1. gaseous Bi(OH)3, name: trihydroxobismuth: binary-encounter-Bethe (BEB) theory on G0W0 levels//ωB97X-D3(BJ) (remark: not checked against measurements) total electron-impact ionization cross section at 100 eV 10.3 Å², total electron-impact ionization cross section at 200 eV 8.53 Å², total electron-impact ionization cross section at 500 eV 5.17 Å², total electron-impact ionization cross section at 1000 eV 3.17 Å²
2. hexagonal GaN, complex of interstitial hydrogen and an iron-for-gallium substitution, net spin 5 μB at charge +1 and 4 μB at charge 0, in a metastable form at charge 0: HISS + one-dimensional multiphonon theory with HSE06 coupling (remark: a lower electronic state was found; other routes probably dominate; depends on where the coupling is taken; such values missed their lab check badly, and real capture can be far faster) direct multiphonon capture cross-section at 300 K (hole capture at charge 0) 2.9e-20 cm²
3. near-interfacial H_i defect in an a-HfO2/a-Al2O3 stack, 1.0 Å into the amorphous Al2O3 from interface 1, bonded to 1 O at charge +1, bonded to 1 Al + 1 Hf at charge -1: TASK (remark: one site in one model; a metastable level in HSE06; the H stays a proton, with its electrons on the stack's own atoms; the same calculation in HSE06 missed its lab check) transition level above valence band of amorphous HfO2 (+1/0) 4.85 eV, transition level above valence band of amorphous HfO2 (0/-1) 1.32 eV
4. hexagonal TaN (No. 187), V_N–I complex, I next to 6 Ta and 8 N, including the vacancy's formation, I taken from I2 gas, removed N referred to the pure element: r²SCAN+rVV10 on rescaled r²SCAN geometries (remark: not checked against measurements; the small cell strains the trapped impurity, raising its energy) solution energy (without zero-point energy) 12.77 eV, solution energy (with zero-point energy from r2SCAN) 12.82 eV